At the TASK level, near-interface V_N in a SiO₂/Si₃N₄ stack (a-Si₃N₄ side, 1.1 Å from interface 2, site with 3 Si nearest neighbors) (remark: one site in one model; shallow levels aren't counted; the defect moves or rebonds away from this site) shows a thermodynamically stable charge state with EF at the valence band maximum of amorphous Si₃N₄ of 1 e and a stable charge state at the CBM of amorphous Si₃N₄ of -1 e.